Formula & Case & Theory & Remark & Lower limit of the common logarithm of the Cu(111)-to-SiO₂ uptake-rate ratio at 150 °C & Lower limit of the common logarithm of the Cu(111)-to-SiO₂ uptake-rate ratio at 250 °C & Lower limit of the common logarithm of the Cu(111)-to-SiO₂ uptake-rate ratio at 350 °C & Maximum log10 ratio of uptake rates, Cu(111) over SiO₂, at 150 °C (upper bound) & Maximum log10 ratio of uptake rates, Cu(111) over SiO₂, at 250 °C (upper bound) & Maximum log10 ratio of uptake rates, Cu(111) over SiO₂, at 350 °C (upper bound) \\
\hline
bare copper(111) versus amorphous SiO₂, OH coverage 4.1 nm⁻² & initial uptake of HfCl4 after the inhibitor diethyl sulfide (100 Pa; a layer with a one-molecule gap in each cell wherever it stays), gas-phase precursor at a pressure of 10 Pa & transition-state theory on rev-vdW-DF2//r2SCAN+rVV10 (no better than guessing on published processes) & this method missed its lab check on sticking probabilities; first steps on ideal surfaces, not a film's selectivity; one patch of a glass that a learned potential made; the limits are for a further step that takes 1 s or no time; the slab has a lower form; this approach missed its lab check on selectivity; uptake on Cu(111) is rough & -8.7 & -9.8 & -10.1 & 0.1 & 0.4 & 0.9 \\